compound & symmetry & method & valence spin splitting [meV] & valence spin splitting coefficient α [eV Å] & conduction spin splitting [meV] & conduction spin splitting coefficient α [eV Å] \\
\hline
Pb2TeBr2 & No. 164 & r2SCAN + spin-orbit coupling & 0.00 & 0.00 & 0.00 & 0.00 \\